DFT results

According to r²SCAN+rVV10, CoMo₆Te₆ (C2/m, #12) has a density of 7.39 g/cm³, an energy above competing phases of 35 meV/atom, a cohesive energy of 4.51 eV/atom and a states at Fermi level of 0.35 per eV per atom.

According to the learned potential PET-MAD, at its own relaxed structure and not DFT's, Sr₂ZrSe₄ (Pbam, #55) has a volume in a learned potential, at its own relaxed structure of 28.57 Å³ per atom, a formation energy in a learned potential, at its own relaxed structures of -2.010 eV per atom and an energy above rivals in a learned potential, at its own relaxed structures of 35 meV per atom.

According to r²SCAN+rVV10, Ti₂SiS₅ (R3̄m, #166) has a largest atomic moment of 0.39 μB, a magnetisation of 0.00 T, a size of the spin polarisation at Fermi level of 0.00 % and a lead of parallel spins over the best other order of -4 meV per magnetic atom.

According to DFT-r2SCAN, the (112̄2) surface of La₂MoO₆ (P3̄m1, #164) (remark: perhaps lowered by a distortion) has a surface energy of 0.64 J/m2.